Simulation summary

Task: estimate the PBEsol result for AuCu3-type YSn3 (Pm-3m) (remark: doubtful).
Answer: density of states within about 0.2 eV of the Fermi level 0.485 states/eV per atom

Task: estimate the vdW-DF result for Ir4Cd (R-3m) (+0.75% biaxial strain in the (0001) plane).
Answer: density of states within about 0.2 eV of the Fermi level 1.009 states/eV per atom, energy relative to the unstrained cell 3.037 meV/atom and mean in-plane stress, positive in tension 3.539 GPa

Q: What does WC give for barium strontium ruthenium oxide (BaSrRu₂O₆) (#44) ((001) in-plane biaxial strain of +1%)?
A: The density of states within about 0.2 eV of the Fermi level is 0.503 states/eV per atom, the spin polarisation near the Fermi level is -8.68 % and the largest spin moment on one atom is 1.077 μB.

Q: What does PBEsol give for PdPtCo2O4 (C2/m) (-1.5% biaxial strain in the (100) plane)?
A: The density of states within about 0.2 eV of the Fermi level is 0.200 states/eV per atom and the mean in-plane stress, positive in tension is -6.735 GPa.

Q: What does PBE give for a sheet of CoCrS2Br2 (+0.5% biaxial strain in its plane) (remark: doubtful)?
A: The density of states within about 0.2 eV of the Fermi level is 0.208 states/eV per atom and the spin polarisation near the Fermi level is 41.53 %.

Q: What does PBE give for SnCdZnO3 (Imm2)?
A: The density of states within about 0.2 eV of the Fermi level is 0.127 states/eV per atom.

Q: What does r2SCAN give for titanium tin tantalum sulfide (TiSnTaS₆) (#156) ((0001) in-plane biaxial strain of +2%, no out-of-plane cell relaxation)?
A: The density of states within about 0.2 eV of the Fermi level is 0.307 states/eV per atom.

Q: What does LDA give for a sheet of ZrSn2Te6?
A: The density of states within about 0.2 eV of the Fermi level is 0.337 states/eV per atom.

Task: estimate the revTPSS result for MnO₃Sb (#160).
Answer: density of states within about 0.2 eV of the Fermi level 0.138 states/eV per atom, spin polarisation near the Fermi level 100 % and largest spin moment on one atom 3.663 μB

Q: What does LDA give for Pd2Cu3 (P4/mmm) (+3.38% shear strain between [110] and [001]) (remark: doubtful)?
A: The density of states within about 0.2 eV of the Fermi level is 0.403 states/eV per atom.

Q: What does PBEsol give for titanium tantalum niobium nitride (TiTaNbN₃) (#156) (external pressure of 20 GPa)?
A: The density of states within about 0.2 eV of the Fermi level is 0.382 states/eV per atom.

Q: What does LDA give for IN₂ScV₂ (#187)?
A: The density of states within about 0.2 eV of the Fermi level is 0.713 states/eV per atom.